{"formula": "reaction NH3* → NH2* + H* on Ru(0001) precovered with 1.9 chd per nm²", "case": "1.59 nm² cell, chd: 1,3-cyclohexadiene", "xc": "harmonic transition-state theory on RPBE//rev-vdW-DF2", "remark": "any barrier to entering the layer is left out", "log₁₀ of the reaction probability per gas-surface collision at 300 °C, without blocking by the layer": -10.1}